First-principles data

* gallium zinc oxide (amorphous, 1 Ga per 2 Zn), O atom (bonded to 1 Ga and 2 Zn; 3.50 Å from the defect) at an O vacancy (charge 0; the missing O was bonded to 1 Ga and 3 Zn; nearest metals Zn at 1.7 Å, Zn at 1.8 Å, Zn at 1.9 Å, Ga at 3.0 Å and Zn at 3.2 Å): LAK on r²SCAN geometries (remark: such values missed their lab check; a learned potential made the glass; includes a lasting rearrangement of the glass; the sign means little, as η is near 1) ¹⁷O quadrupolar coupling constant C_Q -3.37 MHz
* h-BN (space group P63/mmc), C on N's site next to Mg on B's site, at the measured lattice, charge +1, spin 1/2, about Cs symmetry, nucleus: Mg with 3 N at 2.01 to 2.10 Å and 1 C at 2.10 Å, part of the defect, 2.01 Å from the atom with the most spin: PBEsol on HSE06 geometries ²⁵Mg quadrupolar coupling constant C_Q -12.0 MHz, integrated spin magnetization in the atom's Voronoi volume 0.002 electrons
* fluorinated monoclinic HfO₂(1̄11) surface at a F coverage of 18.3 nm⁻², reaction Hf* + 4 F* + DME(g) → Hf vacancy + HfF4(DME)(g) (DME = 1,2-dimethoxyethane) at a top Hf atom (originally bonded to 6 F; already out on the surface, 6.3 Å from its lattice site), after surface restructuring, in a cell of 1.31 nm²: rev-vdW-DF2//r²SCAN+rVV10 (remark: not checked against measurements; the surface has many rebuilt forms, and lower ones may exist; the surface is metastable, as it has a lower form) overall reaction energy per removed atom 0.79 eV
* amorphous InGaZnO_x (In/Ga/Zn molar ratio 1/2/1), O atom (bonded to 2 Ga and 1 Zn; 3.07 Å from the defect) at interstitial H (charge -1; as a hydroxyl; nearest metals Ga at 2.4 Å, Ga at 2.5 Å, In at 3.1 Å, Ga at 3.3 Å and Ga at 3.3 Å): LAK on r²SCAN geometries (remark: such values missed their lab check; a learned potential made the glass; metals trap two of the electrons, and in HSE06 such forms are almost never as stable as charge +1; includes a lasting rearrangement of the glass) ¹⁷O quadrupolar coupling constant C_Q 3.95 MHz
* protolytic elimination of HCl from MoCl₄ + CH₃CH₂OH to form Mo(CH₃CH₂O)Cl₃ in the gas phase: PBE0-D3(BJ)//ωB97X-D3(BJ) (remark: the same calculation in ωB97M-V missed its lab check on transition metals' reaction enthalpies) enthalpy of reaction at 298 K 11.3 kJ/mol
* O diffusion along the Σ11 (332)[11̄0] symmetric tilt grain boundary in fcc Cu: RPBE (remark: the same calculation in r2SCAN missed its lab check) energy of substitutional O above the most favourable O configuration there 0.27 eV, relative stability of the O interstitial (energy above the lowest-energy O state there) 0.00 eV
* RuAl (space group Pm-3m), Si migration by the vacancy mechanism, starting from Si on Ru's site and a vacancy of Ru, whose lowest pair has Si moved to Al's site: PBEsol on r²SCAN geometries (remark: not checked against measurements; activation energies built on it missed their lab check) activation energy for migration in three dimensions 2.11 eV, E_saddle,max (solute hops) − E_min (solute–vacancy pair) 2.06 eV
* zinc-blende GaP, Tc replacing Ga, charge -1, spin 1/2, about C3v symmetry, nucleus: Tc with 4 P at 2.29 to 2.33 Å, part of the defect and with the most spin: r²SCAN on HSE06 geometries (remark: not checked against measurements) C_Q(⁹⁹Tc) 40.2 MHz
* α-Al2O3 (space group R-3c), Si on Al's site next to Zn on Al's site, charge +1, spin 1/2, about C1 symmetry, nucleus: O with 3 Al at 1.84 to 1.95 Å and 1 Zn at 1.92 Å, 2.7 Å from the atom with the most spin: HSE06 hybrid DFT a_iso(¹⁷O) -23.8 MHz, anisotropic ¹⁷O hyperfine coupling constant b (A∥ = a + 2b) -27.5 MHz, e²qQ/h for ¹⁷O -4.19 MHz, η_Q 0.70, integrated spin magnetization in the atom's Voronoi volume 0.160 electrons, site-projected net spin of s character (PAW sphere) 0.004 electrons
* alpha-quartz SiO2 (space group P3221), Tc on Si's site, charge -1, spin 2, about C2 symmetry, nucleus: O with 1 Si at 1.57 Å and 1 Tc at 1.93 Å, 1.93 Å from the atom with the most spin, mean of 2 alike: r²SCAN on HSE06 geometries e²qQ/h for ¹⁷O -3.39 MHz, integrated spin magnetization in the atom's Voronoi volume 0.162 electrons
* HfAl₂O₅ with an amorphous structure, reaction Hf-O + NH3 → Hf-NH2 + H-O of one molecule with one Hf-O bond, at one 1.95 Å bond selected for a low transition-state energy, attacked Hf coordinated by 6 O, leaving O by 1 Al and 1 Hf, Hf–O–Al angle 161°: r²SCAN+rVV10 (remark: barely checked against measurements; a learned potential made the glass; other bonds change too; probably about 0.2 eV too low, to judge by coupled cluster on molecules; the search is unsure in glasses with a metal; next to no barrier is left with zero-point energy; the attacked bond doesn't fully break) ΔE‡ relative to the molecule's lowest minimum beside the bond 0.03 eV
* TiAlN₂ (space group I4₁/amd), Pᵢ diffusion, P replacing N at rest, the N atom expelled, fastest in-plane direction of (001), 1 bar PH₃ + 1 bar H₂, ideal dilute solution, no compound phase: r²SCAN+rVV10 + harmonic transition-state theory on rescaled r²SCAN geometries and vibrations (remark: not checked against measurements; the small cell strains the interstitial, raising its energy; the small cell strains the saddle, raising its energy; one saddle of the network is mostly a move of host atoms, with an assumed prefactor) log10 P (permeability in atoms/m/s, T = 100 °C) -107.0, log10 P (permeability in atoms/m/s, T = 400 °C) -49.1, log10 P (permeability in atoms/m/s, T = 800 °C) -22.1